First-principles data

Calculations on Cu2MoO4 (copper molybdenum oxide) [Fddd] with r2SCAN+rVV10 yield a density of 4.91 g/cc, an energy relative to competing phases of 87 meV per atom and a cohesion energy of 5.03 eV per atom.